| crystal | system | theory | remark | result |
|---|---|---|---|---|
| α-cristobalite SiO2(101) with a single-silanol surface concentration of 4.9 × 10¹⁴ cm⁻² | reaction O-AlMe2* + H2O2 → O-AlMe(OMe)* + H2O (oxidant's insertion; following O-H* + AlMe3 → O-AlMe2* + CH4; the grafted Al is bonded to one O and one OH of the surface), 1.63 nm² cell | HSE06-D3(BJ)//r²SCAN+rVV10 with a ωB97M-V cluster correction | not checked against measurements; a lower path may exist | largest energy rise from any state to any later state along the reaction coordinate, including product desorption 1.15 eV |
| Hf2Si2O5N2 glass | reaction Hf-O + HBr → Hf-Br + H-O of one molecule with one Hf-O bond, at one 2.01 Å bond picked for a low transition state, with the attacked Hf bonded to 5 O and 1 N, and the leaving O to 1 Si and 2 Hf at angles of 94° and 162° to the bond | PBE0-D3(BJ) on r²SCAN+rVV10 geometries | a learned potential made the glass; the molecule falls apart with no barrier | theoretical zone-centre energy gap of the cell at the product geometry 5.13 eV |
| H interstitial in amorphous In-Ge-O (In:Ge = 5:1) | 155-atom sample no. 1 | HISS | a learned potential made the glass; the activation energy is too high, to judge by measurements on In-Ga-Zn oxides | long-range E_m from the lowest-energy site in the +1 charge state 1.03 eV |
| slab model of the tetragonal HfO2 (112) surface (P42/nmc, free-standing, 8 cation layers) | indexed on a 3.6 × 3.6 × 5.2 Å cell, with 1 H2O taken up on each face per 36 Å² cell | r²SCAN+rVV10 | not checked against measurements; it may have no barrier to the lower form; only metastable | cation Bader charge averaged over cation layer 1 on both sides (layer 1 = outermost) 2.63 e; cation Bader charge averaged over cation layer 2 on both sides (layer 1 = outermost) 2.64 e; cation Bader charge averaged over cation layer 3 on both sides (layer 1 = outermost) 2.68 e; cation Bader charge averaged over cation layer 4 on both sides (layer 1 = outermost) 2.67 e |
| single antimony adatom supported on monolayer HfS2 in the 1T phase | - | HSE06+D3(BJ)//r²SCAN+rVV10 | not checked against measurements | E_b of the adatom relative to the free atom (negative = bound) -0.736 eV |
| Ga vacancy point defect near the junction of GaN(0001) and Al0.5Ga0.5N lattice-coherent with it in the plane | 1.0 Å into the Al0.5Ga0.5N from interface 2, the N face, (000-1), of GaN against Al0.5Ga0.5N, at a site bonded to 4 N | HSE06 | one site in one model; this method missed its lab check | effective U for charge state -1 0.44 eV; effective U for charge state -2 0.35 eV |
| GaEt3 adsorbed on chlorinated rutile TiO2(110), with 2.6 terminal Cl and 2.6 bridging Cl per nm² | coverage 0.87 per nm², intact | r²SCAN+rVV10 | at best metastable, as a reacted form is lower in r2SCAN+rVV10 | Bader charge on the adsorbate (net, positive for electron loss) 0.14 e; adsorption-induced change in vacuum level, ΔE_vac -0.33 eV |
| a shorted capacitor of polar (Pca21) Hf0.5Zr0.5O2 (111) between Ir(111) electrodes | 6 cation planes thick, ordered alloy, fcc Ir strained to fit the film, abrupt single-domain model, polarization counted from cubic fluorite, with 1/2 O added and 1/2 H added for each outermost cation at its top interface, polarized toward the top interface | LDA on r²SCAN+rVV10 geometries | not checked against measurements; includes any change in the interface's reconstruction | interface hydroxylation energy vs. O2 and H2 at 0 K, without corrections -3.20 eV per OH added |